substitutional Ti at a top-layer Al site of the Al-terminated θ-CuAl₂(001) surface
functional: BEEF-vdW on rescaled rev-vdW-DF2 geometries
remark: the same calculation in rev-vdW-DF2 missed its lab check on pure metals
substitution energy (Ti taken from solid Ti, Al returned to solid Al): 0.18 eV
segregation energy (from the like site 4.7 Å deep, negative if this site is favored): 0.49 eV

substitutional F at a top-layer Si site of the Si-terminated NiSi₂(111) surface, F relaxes off the site
functional: RPBE on rescaled rev-vdW-DF2 geometries
remark: the same calculation in rev-vdW-DF2 missed its lab check on pure metals
substitution energy (F taken from gaseous HF minus ½ H2, Si returned to solid Si): 1.10 eV
segregation energy (from the like site 4.6 Å deep, negative if this site is favored): -0.89 eV

Sb in place of one Si atom in the top plane of the Ru/Si-terminated CsCl-type RuSi(110) surface, Sb relaxes off the site
functional: BEEF-vdW on rescaled rev-vdW-DF2 geometries
remark: the same calculation in rev-vdW-DF2 missed its lab check on pure metals
substitution energy (Sb taken from gaseous SbH3 minus 3/2 H2, Si returned to solid Si): -1.67 eV
segregation energy (from the like site 4.2 Å deep, negative if this site is favored): -2.83 eV

MnP-type RhSi(011) slab with one P-for-Si substitution 1.4 Å from its Si-terminated surface, axes b < a < c
functional: rev-vdW-DF2
remark: this method missed its lab check on pure metals
substitution energy (P taken from gaseous PH3 minus 3/2 H2, Si returned to solid Si): -0.32 eV
segregation energy (from the like site 4.2 Å deep, negative if this site is favored): -0.16 eV

Mo_Ti defect 4.7 Å beneath the Si-terminated (111) surface of C54-TiSi₂, axes a < b < c
functional: RPBE on rescaled rev-vdW-DF2 geometries
remark: the same calculation in rev-vdW-DF2 missed its lab check on pure metals; the clean surface is partly reconstructed
substitution energy (Mo taken from solid Mo, Ti returned to solid Ti): 0.30 eV

Cu on Ta's site in amorphous TaB2, mean over sites
functional: RPBE on r2SCAN geometries
remark: not checked against measurements; a learned potential made the glass
substitution energy (against bulk Cu and bulk Ta): 1.96 eV

Hf substituting for one Rh atom in the first layer of the Rh(110) surface
functional: rev-vdW-DF2
remark: this method missed its lab check on pure metals
substitution energy (Hf taken from solid Hf, Rh returned to solid Rh): -2.79 eV
segregation energy (from the like site 5.2 Å deep, negative if this site is favored): -0.29 eV

As in place of one Ti atom 2.2 Å below the TiN(100) surface
functional: RPBE on rescaled rev-vdW-DF2 geometries
remark: the same calculation in rev-vdW-DF2 missed its lab check on pure metals
substitution energy (As taken from gaseous AsH3 minus 3/2 H2, Ti returned to solid Ti): 6.21 eV
segregation energy (from the like site 4.2 Å deep, negative if this site is favored): 0.03 eV

As-substituted RuAl(100) (Al-terminated, one Al → As, site depth 2.8 Å)
functional: r2SCAN+rVV10 on rescaled rev-vdW-DF2 geometries
remark: the same calculation in rev-vdW-DF2 missed its lab check on pure metals
substitution energy (As taken from gaseous AsH3 minus 3/2 H2, Al returned to solid Al): 0.28 eV
segregation energy (from the like site 5.8 Å deep, negative if this site is favored): 0.34 eV

P-substituted IrSi(011) (Si-terminated, one Si → P, site depth 2.7 Å), axes b < a < c
functional: r2SCAN+rVV10 on rescaled rev-vdW-DF2 geometries
remark: the same calculation in rev-vdW-DF2 missed its lab check on pure metals
substitution energy (P taken from gaseous PH3 minus 3/2 H2, Si returned to solid Si): 0.29 eV
segregation energy (from the like site 4.5 Å deep, negative if this site is favored): 0.12 eV

single silicon atom substituted into the tungsten lattice 3.1 Å beneath the (100) face
functional: RPBE on rescaled rev-vdW-DF2 geometries
remark: the same calculation in rev-vdW-DF2 missed its lab check on pure metals
substitution energy (Si taken from solid Si, W returned to solid W): 0.41 eV
segregation energy (from the like site 4.6 Å deep, negative if this site is favored): -0.48 eV

Si in place of one Al atom 2.9 Å below the Al-terminated NiAl(100) surface
functional: rev-vdW-DF2
remark: this method missed its lab check on pure metals; the clean slab may be magnetic
substitution energy (Si taken from solid Si, Al returned to solid Al): 0.51 eV

W_Al in RhAl(110) (Al/Rh-terminated, site depth 4.3 Å)
functional: rev-vdW-DF2
remark: this method missed its lab check on pure metals
substitution energy (W taken from solid W, Al returned to solid Al): 3.32 eV

In substituting for one Pd atom in the first layer of the Pd(100) surface
functional: RPBE on rescaled rev-vdW-DF2 geometries
remark: the same calculation in rev-vdW-DF2 missed its lab check on pure metals
substitution energy (In taken from gaseous InH3 minus 3/2 H2, Pd returned to solid Pd): -3.69 eV
segregation energy (from the like site 3.9 Å deep, negative if this site is favored): -0.12 eV

substitutional Ru on the Ni site in amorphous Ni₅₀Ta₅₀, mean over sites
functional: RPBE on r2SCAN geometries
remark: not checked against measurements; a learned potential made the glass; only 2 sites gave a value
substitution energy (against bulk Ru and bulk Ni): 0.12 eV

substitutional O at a lattice site 1.9 Å below the ferromagnetic Co(0001) surface, O relaxes off the site
functional: RPBE on rescaled rev-vdW-DF2 geometries
remark: the same calculation in rev-vdW-DF2 missed its lab check on pure metals; metastable, as the impurity lies over 1 eV lower away from the site
substitution energy (O taken from gaseous H2O minus H2, Co returned to ferromagnetic solid Co): 3.41 eV
segregation energy (from the like site 4.0 Å deep, negative if this site is favored): 0.04 eV

Cl in place of one Si atom 4.5 Å below the Si-terminated hexagonal MoSi2(10-11) surface
functional: r2SCAN+rVV10 on rescaled rev-vdW-DF2 geometries
remark: the same calculation in rev-vdW-DF2 missed its lab check on pure metals
substitution energy (Cl taken from gaseous HCl minus ½ H2, Si returned to solid Si): 4.50 eV

Ag in place of one Mo atom 2.3 Å below the stepped Mo(321) surface
functional: rev-vdW-DF2
remark: this method missed its lab check on pure metals
substitution energy (Ag taken from solid Ag, Mo returned to solid Mo): 2.12 eV
segregation energy (from the like site 4.0 Å deep, negative if this site is favored): 0.31 eV

Hf-doped stepped Ru(101̄5) (one dopant atom on the Ru site 0.8 Å below the surface)
functional: BEEF-vdW on rescaled rev-vdW-DF2 geometries
remark: the same calculation in rev-vdW-DF2 missed its lab check on pure metals
substitution energy (Hf taken from solid Hf, Ru returned to solid Ru): -1.68 eV
segregation energy (from the like site 3.9 Å deep, negative if this site is favored): -0.73 eV

As_Ni in NiSi(010) (Ni/Si-terminated, site depth 3.3 Å), axes b < a < c
functional: RPBE on rescaled rev-vdW-DF2 geometries
remark: the same calculation in rev-vdW-DF2 missed its lab check on pure metals
substitution energy (As taken from gaseous AsH3 minus 3/2 H2, Ni returned to ferromagnetic solid Ni): 2.92 eV
segregation energy (from the like site 5.0 Å deep, negative if this site is favored): -0.13 eV

Br substituting for one Al atom at a depth of 5.5 Å in Al-terminated γ-TiAl(110), indices of the four-atom cell
functional: RPBE on rescaled rev-vdW-DF2 geometries
remark: the same calculation in rev-vdW-DF2 missed its lab check on pure metals
substitution energy (Br taken from gaseous HBr minus ½ H2, Al returned to solid Al): 3.11 eV

Br substituting for one Ta atom at a depth of 4.2 Å in Si-terminated TaSi₂(101̄2), Br relaxes off the site
functional: RPBE on rescaled rev-vdW-DF2 geometries
remark: the same calculation in rev-vdW-DF2 missed its lab check on pure metals; a host atom moved far off its site
substitution energy (Br taken from gaseous HBr minus ½ H2, Ta returned to solid Ta): 6.34 eV

substitutional Rh on the W site in amorphous WN, mean over sites
functional: PBEsol on r2SCAN geometries
remark: not checked against measurements; a learned potential made the glass
substitution energy (against bulk Rh and bulk W): 1.05 eV

Ti in place of one Mo atom 4.1 Å below the Si-terminated Mo3Si(110) surface
functional: BEEF-vdW on rescaled rev-vdW-DF2 geometries
remark: the same calculation in rev-vdW-DF2 missed its lab check on pure metals
substitution energy (Ti taken from solid Ti, Mo returned to solid Mo): -0.77 eV

Br in place of one Al atom 4.7 Å below the Al(111) surface
functional: rev-vdW-DF2
remark: this method missed its lab check on pure metals
substitution energy (Br taken from gaseous HBr minus ½ H2, Al returned to solid Al): 1.67 eV

C substituting for one Co atom at a depth of 0.7 Å in Si-terminated CoSi₂(111)
functional: r2SCAN+rVV10 on rescaled rev-vdW-DF2 geometries
remark: the same calculation in rev-vdW-DF2 missed its lab check on pure metals; the thin clean slab is slightly more stable with its upper planes slid
substitution energy (C taken from gaseous CH4 minus 2 H2, Co returned to ferromagnetic solid Co): 3.97 eV
segregation energy (from the like site 3.8 Å deep, negative if this site is favored): -0.33 eV

substitutional Mg on the Si site 3.1 Å below the Ni-terminated δ-Ni₂Si(100) surface, axes b < a < c
functional: RPBE on rescaled rev-vdW-DF2 geometries
remark: the same calculation in rev-vdW-DF2 missed its lab check on pure metals; the clean slab may be magnetic
substitution energy (Mg taken from solid Mg, Si returned to solid Si): 1.48 eV

single nitrogen atom substituted into the copper lattice 1.8 Å beneath the (100) face, N relaxes off the site
functional: r2SCAN+rVV10 on rescaled rev-vdW-DF2 geometries
remark: the same calculation in rev-vdW-DF2 missed its lab check on pure metals
substitution energy (N taken from gaseous NH3 minus 3/2 H2, Cu returned to solid Cu): 2.11 eV
segregation energy (from the like site 5.4 Å deep, negative if this site is favored): -1.60 eV

chlorine replacing one tantalum atom 3.3 Å below the nitrogen-terminated (101̄1) face of ε-phase TaN
functional: r2SCAN+rVV10 on rescaled rev-vdW-DF2 geometries
remark: the same calculation in rev-vdW-DF2 missed its lab check on pure metals
substitution energy (Cl taken from gaseous HCl minus ½ H2, Ta returned to solid Ta): 6.63 eV

Ag substituting for one Ti atom at a depth of 1.3 Å in Al-terminated Al₃Ti(110), Ag relaxes off the site
functional: RPBE on rescaled rev-vdW-DF2 geometries
remark: the same calculation in rev-vdW-DF2 missed its lab check on pure metals
substitution energy (Ag taken from solid Ag, Ti returned to solid Ti): 1.41 eV
segregation energy (from the like site 4.0 Å deep, negative if this site is favored): -0.05 eV

Pt on Ta's site in amorphous TaN, mean over sites
functional: DFT (r2SCAN)
remark: not checked against measurements; a learned potential made the glass
substitution energy (against bulk Pt and bulk Ta): 2.75 eV

O-doped stepped Ir(211) (one dopant atom on the Ir site 0.7 Å below the surface), O relaxes off the site
functional: rev-vdW-DF2
remark: this method missed its lab check on pure metals; metastable, as the impurity lies over 1 eV lower away from the site
substitution energy (O taken from gaseous H2O minus H2, Ir returned to solid Ir): 2.08 eV
segregation energy (from the like site 4.6 Å deep, negative if this site is favored): -2.07 eV